First-principles data

Task: estimate the DFT-r2SCAN result for the (101̄0) trigonal TiMn₂O₆ surface (P3̄1m, trigonal) (8.3 Å film) (remark: not the ground state).
Answer: ionization energy 5.9 eV

Task: estimate the DFT-PBEsol result for the (112̄0) trigonal RbGeSbBr₆ surface (P312, trigonal) (10.8 Å film).
Answer: ionization energy 6.3 eV

Q: What does DFT-PBEsol give for the (010) monoclinic ferrous tantalate surface (C2/m, monoclinic) (7.5 Å film)?
A: The ionization energy is 3.6 eV.

Q: What does HISS give for a nanosheet of monoclinic SnSSe (C2/c, monoclinic) (2 layers)?
A: The ionization energy is 7.2 eV.

Q: What does DFT-r2SCAN give for the (101̄0) alpha-uranic oxide surface (P3̄m1, trigonal) (19.5 Å film)?
A: The ionization energy is 7.7 eV.

Q: What does DFT-HSE06 give for the (010) monoclinic SrBiO₂Cl surface (P2₁/m, monoclinic) (6.3 Å film)?
A: The ionization energy is 5.9 eV.

Task: estimate the r2SCAN+D3(BJ) result for a nanosheet of tetragonal ZrOTe (P4/nmm, tetragonal) (1 layer).
Answer: ionization energy 5.5 eV

Task: estimate the HSEsol result for the (100) monoclinic Hf₂N₂O surface (C2/m, monoclinic) (17.7 Å film).
Answer: ionization energy 5.6 eV

Task: estimate the DFT-PBEsol result for a nanosheet of monoclinic Hf₂ZrS₄Se₂ (Cm, monoclinic) (2 layers).
Answer: ionization energy 5.9 eV

Q: What does DFT-r2SCAN give for the (11-20) surface of KClF6 (R-3) (11.2 Å film)?
A: The ionization energy is 8.4 eV.

Task: estimate the r2SCAN+rVV10+SOC result for a nanosheet of rhombohedral NbPo₂H (R3m, rhombohedral) (3 layers) (remark: doubtful).
Answer: ionization energy 4.3 eV

Q: What does DFT-HSE06 give for the (100) orthorhombic KGeNO surface (Pca2₁, orthorhombic) (11.5 Å film)?
A: The ionization energy is 5.5 eV.